Computed values

When a Te-for-Bi substitution in LuNiBi [I-4m2] (under -1% of biaxial strain in the (001) plane, 1 in 8) is calculated with GGA-PBE (remark: doubtful: it includes the strain energy of another functional's geometry), the substitutional energy is -0.30 eV.

We ran PBE+D3(BJ) on a Hg-for-Al substitution (site 1 of 3) in LuAl3O6 [R3] (1 in 12) (remark: doubtful: it includes the strain energy of another functional's geometry) and found that its substitutional energy is 8.75 eV.